crystal & case & theory & remark & result \\
\hline
wet-etch step in which aqueous HF2⁻ breaks the Si-Ge bond of the SiGe cluster model SiH3-GeH3 & 3 extra explicit H2O, [etchant] = 1 M, associative pathway & r²SCAN-D4/SMD//B3LYP-D4 & this method missed its lab check; no saddle was found, so a constrained structure stands in for it & Gibbs energy of the Si–Ge cleavage transition state (TS2) at 25 °C measured from the reactants at infinite separation 69.4 kJ/mol \\
Al(CH3)2Br(a) → Al(CH3)2(a) + Br(a) on Al3Sc(111)-Al/Sc & - & optB88-vdW//rev-vdW-DF2 & the same calculation in rev-vdW-DF2 missed its lab check; the saddle is mainly another motion than the bond's breaking & activation energy (Ea) relative to the adsorbed reactant state 0.19 eV; apparent activation energy relative to the gas-phase reactant -1.33 eV \\